First-principles data

CuInTiTe3 [Cmcm, #63]
functional: r²SCAN+rVV10
shear modulus: 21.1 GPa
Young's modulus: 53.5 GPa
Poisson ratio: 0.27
density: 6.67 g/cm³
hydrostatic bulk modulus: 36.8 GPa
universal anisotropy index: 1.7

LiScF4 (lithium scandium tetrafluoride) [I4_1/a, #88]
functional: r²SCAN + SOC
valence spin splitting: 0.00 meV
valence spin splitting coefficient α: 0.00 eV Å
conduction spin splitting: 0.00 meV
conduction spin splitting coefficient α: 0.00 eV Å

Cs2K3CuSb2 [R-3m]
functional: r²SCAN+rVV10
mean electron effective mass: 0.26 m_e

Sr3Sc(BO3)3 [R-3, #148]
functional: DFT (r2SCAN)
shear modulus: 48.4 GPa
Young's modulus: 123 GPa
Poisson ratio: 0.27
density: 4.13 g/cm³
hydrostatic bulk modulus: 86.9 GPa
universal anisotropy index: 0.39